| Formula | Space group | Functional | Remark | Highest zone-center phonon frequency [cm⁻¹] |
|---|---|---|---|---|
| MoNi2Cu | P4/mmm | SevenNet-0 (machine-learned potential) | doubtful: it relaxed to a cell whose proportions differ from the given one's by over 8%; without LO-TO splitting | 308 |
| RuNbZrC | P-6m2 | MACE-MPA-0 (machine-learned potential) | without LO-TO splitting | 535 |